Calculated properties

| compound | symmetry | system | method | remark | mean density of states in a window of roughly ±0.4 eV centred on E$_F$ [states/eV per atom] |
|---|---|---|---|---|---|
| CrW$_8$ | I4/mmm | neutral Va$_{W}$ center (14-fold site), supercell size: 27 atoms | HSE06 | - | 0.417 |
| NbTaC$_2$ | P-6m2 | - | mBEEF | doubtful | 0.371 |